Formula	Space group	System	Method	E$_m$ for K vacancy migration (ML potential) [eV]	MLIP migration energy for three-dimensional vacancy-mediated K diffusion [eV]
potassium digermanate (K$_2$Ge$_2$O$_5$)	No. 146	ion: K, by: vacancy	the learned potential PET-MAD (on structures that it relaxed and DFT didn't)	0.18	0.34